Q: What does GGA-PBEsol give for WTiC (P3m1)?
A: The lowest zone-centre optic mode frequency (negative when imaginary) is 186.0 1/cm.

Q: What does HSE give for GaBi2ScO6 (R-3)?
A: The calculated band gap is 3.9 eV.